* amorphous InGaZnO4 of low density (5.24 g/cm³), Ga atom (bonded to 4 O; 3.94 Å from the defect) (the higher in coupling of 2 such) at interstitial H (charge +1; as a hydroxyl; nearest metals Zn at 2.7 Å, Zn at 2.7 Å, Zn at 2.7 Å, Zn at 3.5 Å and In at 3.8 Å): HSE06 on r²SCAN geometries (remark: such values missed their lab check; a learned potential made the glass) quadrupole coupling C_Q of ⁷¹Ga 11.2 MHz